Simulation summary

monoclinic SnGe11Si2 (Cm), neutral Ge vacancy defect (VGe) (site 9 of 11), 42-atom cell, μi = μi(pure element) | r2SCAN (remark: doubtful) | energy of formation 2.58 eV
Co4PtAl5 (P4/mmm), neutral Co vacancy (site 2 of 2), 40-atom cell, from the pure elements | PBEsol | energy of formation 1.40 eV
monoclinic In7As3Sb4 (Cm), neutral In vacancy defect (VIn) (site 4 of 7), 42-atom cell, μi = μi(pure element) | MACE-MPA-0 (machine-learned potential) | energy of formation 1.11 eV
trigonal Pt2SSe3 (P3m1), neutral interstitial S (S_i), 24-atom cell, μi = μi(pure element) | rev-vdW-DF2 | energy of formation 1.74 eV
monoclinic CaPdAs2 (P21/m), neutral He at an interstitial site (He_i), 32-atom cell, μi = μi(pure element) | r2SCAN | energy of formation 1.17 eV
CdHg3Zn4Te8 (Pmm2), neutral Te vacancy (next to 4 Zn), 32-atom cell, from the pure elements | r2SCAN | energy of formation 3.48 eV
monoclinic In2Ga3Al2N7 (Cm), neutral N vacancy defect (VN) (next to 2 Al, 1 Ga and 1 In), 42-atom cell, μi = μi(pure element) | HSE06 (remark: doubtful: it includes the strain energy of another functional's geometry) | energy of formation 4.28 eV
monoclinic Ge5Si4C (Cm), neutral Si vacancy defect (VSi) (site 3 of 4), 30-atom cell, μi = μi(pure element) | r2SCAN | energy of formation 0.88 eV
Sn2In3AuS8 (R3m), neutral In vacancy, 28-atom cell, from the pure elements | PBEsol | energy of formation 2.11 eV
cubic MoNi3 (Pm-3n), neutral Mo antisite on the Ni site (MoNi), 32-atom cell, Ni-rich growth conditions | HSE06 (remark: doubtful: it includes the strain energy of another functional's geometry) | energy of formation 0.90 eV
monoclinic InGa4AlSb6 (P2), neutral Sb vacancy defect (VSb) (next to 4 Ga), 24-atom cell, μi = μi(pure element) | TM (remark: doubtful: it includes the strain energy of another functional's geometry) | energy of formation 2.60 eV
K2RuBr6 (C2/m), neutral H interstitial, 36-atom cell, from the pure elements | PBEsol | energy of formation 0.03 eV
rhombohedral CrRuFeGe (R3m), neutral Ge vacancy defect (VGe), 32-atom cell, μi = μi(pure element) | PBEsol | energy of formation 2.94 eV
Ni4Ag3In3 (P-3m1), neutral Ni vacancy (site 2 of 2), 30-atom cell, from the pure elements | TM (remark: doubtful: it includes the strain energy of another functional's geometry) | energy of formation 0.20 eV
orthorhombic Ga4PAs2Sb (Amm2), neutral As vacancy defect (VAs), 32-atom cell, μi = μi(pure element) | HSE06 (remark: doubtful: it includes the strain energy of another functional's geometry) | energy of formation 2.94 eV
hexagonal CoCuSn2 (P-6m2), neutral Co vacancy defect (VCo), 32-atom cell, μi = μi(pure element) | MACE-MPA-0 (machine-learned potential) | energy of formation 0.46 eV